Computed values

Q: What does DFT-r2SCAN give for F on O's site in cubic Sc2O3 (Ia-3) (charge +1)?
A: The Sc Bader charge (mean of 2 atoms, 2.2 Å from defect centre) is 2.08 e, the Sc Bader charge (mean of 2 atoms, 2.3 Å from defect centre) is 2.08 e, the O Bader charge (mean of 5 atoms, 2.7 Å from defect centre) is -1.39 e, the Bader partial charge q on one oxygen atom lying 3.1 Å from the defect center is -1.38 e, the O Bader charge (mean of 3 atoms, 3.2 Å from defect centre) is -1.38 e and the O Bader charge (mean of 2 atoms, 3.4 Å from defect centre) is -1.38 e.

Task: estimate the r2SCAN+rVV10 result for one Sc atom on a freestanding ML h-BN membrane with a tetra-vacancy (B site and its three nearest-neighbour sites empty) (where it lands).
Answer: Bader charge on the Sc atom 1.48 e, m_Hirshfeld(Sc) 0.39 μ_B, total magnetic moment 1 μ_B, nearest-neighbour Sc–B distance 2.32 Å and nearest-neighbour Sc–N distance 2.54 Å